Crystal; Symmetry; System; Functional; Remark; Enthalpy of formation [eV atom⁻¹]
Ba2 Ge2 Si1 Sn1; Pc; -; r2SCAN meta-GGA; -; -0.55
Al3 In2 P4 Sb1; R3m; -; r2SCAN meta-GGA; -; -0.44
Au3 La1 Pt1; Imm2; -; DFT (PBEsol); -; -0.53
Sn2GeSiO8; Imm2; -; HSE06 hybrid DFT; -; -1.86
O3 Sn1 Ta1; C2; -; DFT (PBEsol); -; -2.25
O6 Ti1 Y3; R3; -; MACE-MPA-0 (machine-learned potential); -; -3.45
Cu9Al2In; Immm; -; vdW-DF3-opt2; doubtful: it includes the strain energy of another functional's geometry; -0.09
Co2 La2 Mg1; Immm; -; MACE-MPA-0 (machine-learned potential); doubtful: it relaxed to a cell whose proportions differ from the given one's by over 8%; -0.07
calcium orthostannate; Pbam; -; DFT (PBEsol); -; -2.58
Au2 Ba1 Ga2; I4/mmm; -; WC; doubtful: it includes the strain energy of another functional's geometry; -0.57
Fe3 Mn1; P4/mmm; -; MS-B86bl; doubtful: it includes the strain energy of another functional's geometry; 0.06
Cl10 Li2 Pb1 Sn3; P1; -; MACE-MPA-0 (machine-learned potential); -; -1.33
N1 Nb1 Ta1; P2₁/m; -; r2SCAN meta-GGA; -; -0.95
Mo1 S6 Sn1 W1; Cm; atomically thin sheet, number of layers: 1; MACE-MPA-0+D3(BJ) (machine-learned potential); -; -0.55
Sc3ZrPd2; P4/mmm; -; DFT (PBEsol); -; -0.59
Au5 Hf1; C2/m; -; r2SCAN meta-GGA; -; -0.30